transition-state theory on ωB97M-V//r2SCAN+rVV10 gives the reaction BuCCH → C6H9* + H* (by C-H scission; BuCCH = 1-hexyne) on amorphous HfO2 with 6.7 OH/nm² (1.19 nm² slab cell, gas phase at 10 Pa) (remark: r2SCAN+rVV10 missed its lab check on sticking probabilities; one patch of a glass that a learned potential made; with estimated vibrations) a log10 of the forward rate constant from the adsorbed state (s⁻¹) at 250 °C of -0.7.